Calculated properties

crystal & symmetry & case & theory & remark & result \\
\hline
Sr3Sc4O9 & R3 & - & r²SCAN & - & electron band mass 0.91 m_e \\
Cd4OS3 & Pmn21 & +3% uniaxial strain along [100] & PBEsol & - & V/N 22.5 Å^3/atom \\
YCuGa & C2/m & - & SevenNet-0 (machine-learned potential) & without LO-TO splitting & ω_max(Γ) 182 1/cm \\
Ni12In2AlGa & I4/mmm & -1.6% biaxial strain in the (001) plane & PBEsol & - & unit cell dimension a 5.039 Å; length of lattice vector c 14.61 Å; ρ_calc 9.228 g cm⁻³; nearest-neighbor distance averaged over all atoms 2.488 Å; minimum first-shell distance around Ga 2.478 Å; longest Ga–neighbour distance in the first coordination sphere 2.520 Å \\
HfC12 & Fm-3m & - & PBEsol & - & V/N 6.9 Å^3/atom \\
Ta3WTi2C6 & P-3m1 & +1% uniaxial strain along [11-20], other dimensions held & optB88-vdW & - & mean density of states in a window of roughly ±0.4 eV centred on E_F 0.338 states/eV per atom \\
Co3Ni2Cu2 & R3m & - & PET-OMat-S (machine-learned potential) & - & enthalpy of formation 0.04 eV per atom \\
ReNi7 & Fm-3m & - & LDA (VWN) & - & mean density of states in a window of roughly ±0.2 eV centred on E_F 1.659 states/eV per atom; spin polarization near the Fermi level -10.70 %; highest spin magnetic moment among all atomic sites 0.256 μ_B \\